Simulation summary

formula	case	method	remark	quadrupole coupling C_Q of ⁷¹Ga [MHz]
amorphous InGaZnO4	Ga atom (bonded to 5 O at 1.84 to 2.08 Å), defect-free, quenched sample 6	HSE06 on r²SCAN geometries	such values missed their lab check; a learned potential made the glass	14.4